DFT results

Within HISS, hydrogen interstitial (H_i) in a-In-Ga-Zn-O with In:Ga:Zn = 1:1:2 (162-atom sample no. 8) (remark: a learned potential made the glass; not checked against measurements) is found to have a transition level below conduction band (+1/-1, between each charge's most stable site, counting only the hydride at -1) of -0.33 eV and a transition level below conduction band (+1/-1, between each charge's most stable site) of -0.13 eV.